Calculated properties

Ir<sub>In</sub> in rhombohedral ZnInGaO<sub>4</sub> [R3m, No. 160] (ordered approximant, 1×10²⁶ neutral defects/m³) was studied in HSE06 (partly with r2SCAN force constants) + T-matrix and Boltzmann transport (remark: the same calculation in r2SCAN missed its lab check; the real, disordered material conducts heat much less well), where its in-plane (⊥ c) lattice thermal conductivity at 300 K equals 26.5 W/mK and its phonon thermal conductivity parallel to the c-axis at T = 300 K equals 17.1 W/mK.
F<sub>i</sub> in 4H-SiC [P6<sub>3</sub>mc, No. 186] (polytype 4H, defect charge +1, defect conc. 1E20/cm3, excl. free-carrier scattering) was studied in HSE06 (partly with r2SCAN force constants) + T-matrix and Boltzmann transport (remark: the same calculation in r2SCAN missed its lab check on dopants that give free carriers; the defect's scattering is probably a little low; rough, as an atom is too loosely held to be harmonic), where its in-plane (⊥ c) lattice thermal conductivity at 300 K equals 287 W/mK and its phonon thermal conductivity parallel to the c-axis at T = 300 K equals 226 W/mK.